MACE-MPA-0 (machine-learned potential) predicts that FeCoNi in Imm2 has an isotropic shear modulus μ (Hill approximation) of 72.19 GPa and a Young's modulus (Voigt–Reuss–Hill average) of 190.0 GPa. As measured, FeCoNi (Fm-3m) has a shear modulus of 60 GPa (polycrystal). As measured, FeCoNi (fcc, Fm-3m) has a Young's modulus of 162.3 GPa (tensile test). MACE-MPA-0 (machine-learned potential) gives ScAlO3 in R3c an isotropic shear modulus μ (Hill approximation) of 102.8 GPa, a Young's modulus (Voigt–Reuss–Hill average) of 259.0 GPa, an elastic stiffness coefficient c$_{11}$ of 367.6 GPa, an elastic stiffness coefficient c$_{12}$ of 159.9 GPa, an elastic stiffness coefficient c$_{13}$ of 91.52 GPa and an elastic stiffness coefficient c$_{33}$ of 249.0 GPa. Experiment gives ScAlO3 (perovskite, Pnma) a shear modulus of 140 GPa (isotropic aggregate). GGA-PBEsol gives zinc-blende SiGe in F-43m an isotropic shear modulus μ (Hill approximation) of 57.41 GPa, a Young's modulus (Voigt–Reuss–Hill average) of 139.2 GPa, a ν$_{VRH}$ of 0.213, a longitudinal sound velocity v$_{l}$ (polycrystalline) of 6.322 km/s, a polycrystalline transverse sound velocity of 3.819 km/s and an elastic Debye temperature θ$_{D}$ of 453.8 K. MACE-MPA-0 (machine-learned potential) predicts that W2MoSi6 in C2/m has an isotropic shear modulus μ (Hill approximation) of 193.4 GPa and a Young's modulus (Voigt–Reuss–Hill average) of 474.3 GPa. MACE-MPA-0 (machine-learned potential) gives In2GaAl2As5 in R3m an isotropic shear modulus μ (Hill approximation) of 25.82 GPa, a Young's modulus (Voigt–Reuss–Hill average) of 68.03 GPa, an elastic stiffness coefficient c$_{11}$ of 104.6 GPa, an elastic stiffness coefficient c$_{12}$ of 43.65 GPa, an elastic stiffness coefficient c$_{13}$ of 35.78 GPa and an elastic stiffness coefficient c$_{33}$ of 118.5 GPa. PET-OMAD-S (machine-learned potential) predicts that ordered AlP$_{0.25}$Sb$_{0.75}$ in #38 has an isotropic shear modulus μ (Hill approximation) of 28.59 GPa, a Young's modulus (Voigt–Reuss–Hill average) of 73.47 GPa, a ν$_{VRH}$ of 0.285, a Vickers hardness H$_{V}$ from an empirical formula of 4.317 GPa, a longitudinal sound velocity v$_{l}$ (polycrystalline) of 4.925 km/s and a polycrystalline transverse sound velocity of 2.701 km/s. PET-OMAD-S (machine-learned potential) gives SnSi$_{2}$Ge$_{3}$ in #119 an isotropic shear modulus μ (Hill approximation) of 31.58 GPa, a Young's modulus (Voigt–Reuss–Hill average) of 81.35 GPa, an elastic stiffness coefficient c$_{11}$ of 114.9 GPa, an elastic stiffness coefficient c$_{12}$ of 29.52 GPa, an elastic stiffness coefficient c$_{13}$ of 47.73 GPa and an elastic stiffness coefficient c$_{33}$ of 95.53 GPa. GFN1-xTB (tight binding) gives lonsdaleite (carbon) in #194 an isotropic shear modulus μ (Hill approximation) of 513.4 GPa, a Young's modulus (Voigt–Reuss–Hill average) of 1164 GPa, an elastic stiffness coefficient c$_{11}$ of 1258 GPa, an elastic stiffness coefficient c$_{12}$ of 215.2 GPa, an elastic stiffness coefficient c$_{13}$ of 94.82 GPa and an elastic stiffness coefficient c$_{33}$ of 1437 GPa. Measurements on C (diamond, Fd-3m) find a shear modulus of 530 GPa. Measurements on C (phase not stated) find a Young's modulus of 1030 GPa (single crystal, carbon whisker, 2-10 micron, along whisker axis).